Calculations on Tl at the Pb position (Tl$_{\mathrm{Pb}}$) in O5 Pb2 Te1 [No. 15] with r2SCAN yield a width of the acceptor-related luminescence band at room temperature of 0.55 eV and a Huang-Rhys factor of the defect of 19.5.
With r²SCAN+rVV10, we obtain for Te on I's site in NaSr6N3I4 [R-3m] a width of the acceptor-related luminescence band at room temperature of 0.33 eV and a Huang-Rhys factor of the defect of 11.3.
Calculations on Se at the Br position (Se$_{\mathrm{Br}}$) in Br3 In1 Mg1 [No. 62] with r²SCAN+rVV10 yield a width of the acceptor-related luminescence band at room temperature of 0.51 eV and a Huang-Rhys factor of the defect of 50.0.
Calculations on P at the S position (P$_{\mathrm{S}}$) in K3 S4 Ta1 [No. 62] with r²SCAN+rVV10 yield a width of the acceptor-related luminescence band at room temperature of 0.42 eV and a Huang-Rhys factor of the defect of 16.7.